WSSe [P-3m1], sheet, 1 layer; PET-OMat-S+D3(BJ) (machine-learned potential); energy of cleavage 0.5 J m-2
CdP2SnS6 [R-3], sheet, 1 layer; PBE+D2 (remark: doubtful: it includes the strain energy of another functional's geometry); energy of cleavage 0.2 J m-2
rhombohedral TaS<sub>2</sub> [R-3m], 2D slab, 4 layers; PBE+D3(BJ); energy of cleavage 0.6 J m-2
MoSeTe [R3m], sheet, 2 layers; SevenNet-0+D3(BJ) (machine-learned potential); energy of cleavage 0.6 J m-2
rhombohedral ZnGa<sub>2</sub>S<sub>4</sub> [R-3m], 2D slab, 1 layer; PBE+D3(BJ); energy of cleavage 0.3 J m-2
monoclinic SnPtS<sub>4</sub> [C2/m], 2D slab, 1 layer; PET-OMat-S+D3(BJ) (machine-learned potential); energy of cleavage 0.3 J m-2
SnGeSeTe [Pm], sheet, 2 layers; rev-vdW-DF2 (remark: doubtful); energy of cleavage 0.5 J m-2
orthorhombic Sn<sub>5</sub>ZnO<sub>6</sub> [Pmm2], 2D slab, 2 layers; SevenNet-0+D3(BJ) (machine-learned potential); energy of cleavage 0.4 J m-2
rhombohedral B<sub>4</sub>N<sub>3</sub>P [R-3m], 2D slab, 2 layers; PET-MAD-S 1.6+D3(BJ) (machine-learned potential); energy of cleavage 0.3 J m-2
rhombohedral C [R-3m], 2D slab, 3 layers; LDA; energy of cleavage 0.1 J m-2
PtS2 [P-3m1], sheet, 2 layers; PBE+D3(BJ); energy of cleavage 0.6 J m-2
monoclinic MoReS<sub>4</sub> [Cm], 2D slab, 2 layers; PBE+D3(BJ); energy of cleavage 0.6 J m-2
orthorhombic ZrPbPBr [Pmn2<sub>1</sub>], 2D slab, 2 layers; optB88-vdW; energy of cleavage 0.4 J m-2
rhombohedral ScSbSe<sub>2</sub>Te [R3m], 2D slab, 3 layers; SevenNet-l3i5+D3(BJ) (machine-learned potential); energy of cleavage 0.4 J m-2
trigonal ZrMo<sub>2</sub>O<sub>8</sub> [P-3m1], 2D slab, 1 layer; r2SCAN+D3(BJ); energy of cleavage 0.5 J m-2
rhombohedral YCl [R-3m], 2D slab, 1 layer; rev-vdW-DF2; energy of cleavage 0.2 J m-2